First-principles data

Compound & Space group & System & Theory & Remark & Surface energy [J/m²] & experiment \\
\hline
Mg3(BO3)F3 & P63/m & (11-20) surface & DFT (r2SCAN) & - & 1.07 & - \\
Ru$_{2}$Si & Pnma & (013) slab & DFT (LDA) & - & 2.62 & - \\
CrTiTe$_{4}$ & C2/m & (100) slab & DFT (r2SCAN) & - & 0.07 & - \\
CsSbSe$_{2}$ & P2$_{1}$/c & (110) slab & r2SCAN+rVV10 & - & 0.24 & - \\
Cr$_{5}$SiB$_{2}$ & I4/mcm & (112) slab & DFT (r2SCAN) & - & 2.76 & - \\
YSc$_{2}$O$_{4}$ & Cmcm & (023) slab & DFT (r2SCAN) & - & 1.26 & - \\
Ca$_{4}$Zr$_{3}$O$_{10}$ & Pbca & (100) slab & DFT (r2SCAN) & - & 1.22 & - \\
Cu$_{2}$CdSnTeS$_{3}$ & Cm & (20$\bar{1}$) slab & DFT (r2SCAN) & may be polar & 0.42 & - \\
Sr8PtN4 & R-3m & (01-15) surface & r2SCAN+rVV10 & - & 0.66 & - \\
Ga$_{2}$SiTe & P$\bar{4}$m2 & (113) slab & DFT (r2SCAN) & - & 0.72 & - \\
Ba(O$_{2}$)$_{2}$ (barium superoxide) & C2/c & (100) slab & DFT (r2SCAN) & - & 0.25 & - \\
Sc$_{4}$HfN$_{5}$ & Immm & (010) slab & DFT (r2SCAN) & - & 1.46 & - \\
CaGa$_{2}$ & P6$_{3}$/mmc & (10$\bar{1}$2) slab & r2SCAN+rVV10 & - & 1.09 & - \\
Sr4Cu2O7 & P21/c & (101) surface & r2SCAN+rVV10 & - & 1.10 & - \\
ordered Rb$_{0.25}$Na$_{0.75}$Hg & Pmma & (221) slab & DFT (r2SCAN) & - & 0.31 & - \\
kermesite (antimony oxysulfide) & P$\bar{1}$ & (10$\bar{1}$) slab & r2SCAN+rVV10 & - & 0.20 & - \\
ZrMoGe & Pnma & (112) slab & DFT (r2SCAN) & - & 2.11 & - \\
HfFeGe & P-62m & (20-21) surface & DFT (r2SCAN) & - & 1.95 & - \\
Tl$_{5}$Nb$_{2}$S$_{4}$Br$_{9}$ & Immm & (211) slab & r2SCAN+rVV10 & perhaps lowered by a distortion & 0.24 & - \\
TaAlB & Cmcm & (010) slab & DFT (r2SCAN) & - & 1.67 & - \\
AgMgGaTe3 & C2221 & (310) surface & r2SCAN+rVV10 & - & 0.42 & - \\
ordered Mg$_{0.25}$Cd$_{0.75}$Se & P$\bar{4}$3m & (100) slab & r2SCAN+rVV10 & - & 0.60 & - \\
Fe$_{5}$Co$_{4}$ & I4/mmm & (107) slab & DFT (r2SCAN) & - & 2.77 & - \\
Mn2Co3Si & P-3m1 & (11-20) surface & DFT (r2SCAN) & - & 2.51 & - \\
o-trizirconium tetranitride & - & (302) slab & DFT (r2SCAN) & may be polar & 1.86 & - \\
A15 triniobium aluminide & Pm$\bar{3}$n & (310) slab & DFT (r2SCAN) & - & 2.24 & - \\
pseudowollastonite-type barium metagermanate & C2/c & (100) slab & DFT (r2SCAN) & - & 0.64 & - \\
Cs$_{4}$O & I4$_{1}$/amd & (110) slab & r2SCAN+rVV10 & - & 0.07 & - \\
K4CdP2 & R-3m & (10-17) surface & DFT (r2SCAN) & perhaps lowered by a distortion & 0.28 & - \\
Sr2Au3As & Fmmm & (111) surface & DFT (r2SCAN) & - & 0.58 & - \\
6H-SiC & P63mc & (10-11) surface & DFT (r2SCAN) & may be polar & 3.50 & SiC (phase not stated): mean surface energy = 2.8 J/m² (ceramic) \\
Li2IrIn8 & P4/mmm & (102) surface & DFT (r2SCAN) & - & 0.60 & - \\